Calculated properties

rutile-based superlattice of TiO2 and GeO2 layered parallel to the (101) plane, alternating layers 3 and 1 cation planes thick, mechanically free by LDA (remark: not checked against measurements) -> E − [0.75 E(rutile TiO2) + 0.25 E(rutile GeO2)] 55.0 meV per formula unit